Calculated properties

Calculations on MoF(OH) → Mo(OH) + F (gas phase) with r²SCAN-D4//ωB97X-D3(BJ) (remark: not checked against measurements) yield a bond dissociation energy at 0 K of 5.39 eV.

Calculations on the reaction HfCl4 → HfCl3* + Cl* (dissociative adsorption) on pristine amorphous HfO2 (simulation box cross-sectional area: 1.19 nm2) with HSE06-D3(BJ)//r²SCAN+rVV10 (remark: one patch of a glass that a learned potential made) yield a computed gap of the thin slab with its surface states (before the step) of 5.28 eV, a highest occupied level of the slab (before the step, relative to vacuum) of -7.80 eV, a lowest unoccupied level of the slab (before the step, relative to vacuum) of -2.52 eV, a computed gap of the thin slab with its surface states (at the transition state) of 5.42 eV and a computed gap of the thin slab with its surface states (with the products adsorbed) of 5.37 eV.

With PBEsol on r²SCAN+rVV10 geometries, we obtain for rutile TiO2 with 2 La for Ti and 1 O vacancy in 8 formula units (lowest arrangement found, (110) film at +2% biaxial strain, space group P1, the ideal rutile cell's axes a ≤ b) (remark: not checked against measurements; the rutile cell is partly reconstructed; for one orientation of the dopants) a mean Born effective charge of Ti along a of 4.69 e, a mean Born effective charge of Ti along b of 4.80 e, a mean Born effective charge of Ti along c of 5.54 e, a mean Born effective charge of La along a of 4.19 e, a mean Born effective charge of La along b of 4.38 e and a mean Born effective charge of La along c of 4.75 e.

With ωB97M-V//r²SCAN+rVV10, we obtain for trimethylindium (TMI) on pristine In0.5Ga0.5As(110) (associative (non-dissociative) adsorption at 0.69 nm⁻²) (remark: the same calculation in r2SCAN+rVV10 missed its lab check; partly dissociated, with a bond stretched by over 18%; the alloy is an ordered stand-in) an adsorption energy (negative if bound) of -1.48 eV.

Calculations on the reaction [C2H6N]* + HfCpCl3 → Cl* + [C2H6N]Hf(C5H5)Cl2 (HfCpCl3 = trichloro(cyclopentadienyl)hafnium) at a full inhibitor layer of bis(dimethylamino)dimethylsilane (bound by SiMe2(NMe2)2 → SiC4H12N* + C2H6N*; 1.3 per nm²) on bare tungsten(110) (1.48 nm² of surface per supercell) with r²SCAN+rVV10 (remark: not checked against measurements; a higher saddle may lie on the way; from a constrained structure, not a true saddle; the top may be a constrained point on the way into the layer) yield a transition-state energy (relative to the separated reactants) of 1.43 eV.

Calculations on a substitutional Si impurity at a lattice site 4.6 Å beneath the (111) surface of Pt with BEEF-vdW on rescaled rev-vdW-DF2 geometries (remark: the same calculation in rev-vdW-DF2 missed its lab check on pure metals) yield a substitution energy (Si taken from solid Si, Pt returned to solid Pt) of -1.28 eV.

With LDA on r²SCAN+rVV10 geometries, we obtain for a free-standing α-Ga2O3(01-12) slab (corundum, R-3c) with 8 cation layers (top and bottom surfaces each with 1 H2O added per 27 Å², Miller indices of the 5.0 × 5.0 × 13.4 Å cell) (remark: not checked against measurements) an energy relative to the bulk β (C2/m) phase and free H2O at 0 K of 113.4 meV per cation and an energy of the crystal that it was cut from relative to the bulk β (C2/m) phase of -6.1 meV per cation.

Calculations on the gas-phase reaction Ge2H6 + H2O → GeH2(GeH3)(OH) + H2 with PBE0-D3(BJ) (remark: not checked against measurements; the barrier from the reactants' complex may be much higher) yield an activation enthalpy at 298 K (one step, from separated reactants) of 187.8 kJ/mol and an activation entropy at 298 K and 1 bar (one step, from separated reactants) of -125 J/(mol K).

Calculations on Zn in place of one Pt atom 4.0 Å below the Si-terminated PtSi(011) surface (axes b < a < c) with rev-vdW-DF2 (remark: this method missed its lab check on pure metals) yield a substitution energy (Zn taken from solid Zn, Pt returned to solid Pt) of 2.04 eV.

With rev-vdW-DF2, we obtain for the reaction tmeda* → CH3N(CH2)CH2CH2N(CH3)CH3* + H* on Ni/Si-terminated NiSi(111) (tmeda: tetramethylethylenediamine) (remark: this method missed its lab check) an activation barrier from the adsorbed reactant of 1.48 eV and an energy of the transition state relative to the gas-phase reactant of -0.25 eV.

Calculations on the reaction Ir(C2H4)2(Cp)* → Ir(C2H4)(Cp)* + C2H4* on Ir(211) with harmonic transition-state theory on RPBE//rev-vdW-DF2 (remark: it probably has a faster way to split) yield a log10 of the forward rate constant in s⁻¹ (200 °C) of 13.0, a log10 of the forward rate constant in s⁻¹ (300 °C) of 13.1, a log10 of the forward rate constant in s⁻¹ (400 °C) of 13.1, a log10 of the backward rate constant in s⁻¹ (300 °C, per site at unit coverages) of -6.1 and a log10 of the reaction probability per collision from the gas (300 °C) of 0.0.

Calculations on F replacing As in zincblende GaAs (defect charge +2, F in a relaxed off-site position, scattering by free carriers excluded, 1e20 defects per cm³) with r²SCAN + T-matrix and Boltzmann transport (remark: this method missed its lab check on dopants that give free carriers; the defect's scattering is probably a little low) yield a mean phonon-defect scattering rate (0.5 THz) of 0.19 ns⁻¹, a mean phonon-defect scattering rate (1 THz) of 4.1 ns⁻¹, a mean phonon-defect scattering rate (1.5 THz) of 36 ns⁻¹, a mean phonon-defect scattering rate (2 THz) of 89 ns⁻¹, a mean phonon-defect scattering rate (3 THz) of 85 ns⁻¹ and a mean phonon-defect scattering rate (4 THz) of 98 ns⁻¹.